Calculated properties

Cu2MnO4 [No. 74]; r²SCAN; ρ: 5.83 g cm⁻³; energy above the lowest-energy combination of other phases: 26 meV per atom; cohesive energy per atom: 4.47 eV/atom; Fermi-level density of states: 0.18 per eV per atom
SrCaMg2Al2 [No. 44]; r²SCAN; ρ: 2.49 g cm⁻³; energy above the lowest-energy combination of other phases: 51 meV per atom; cohesive energy per atom: 2.60 eV/atom; Fermi-level density of states: 0.56 per eV per atom